[AM05] TiVO4 [Cmmm], neutral titanium vacancy, periodic cell with 24 atoms (remark: doubtful: the average over energy may be far from the value at the Fermi level itself, and can even change the other way): density of states within about 0.4 eV of the Fermi energy = 0.060 states/eV per atom
[PW91] rock-salt AgCl [Fm-3m], (001) surface, 10.9 Å film: γ_surf = 0.2 J/m2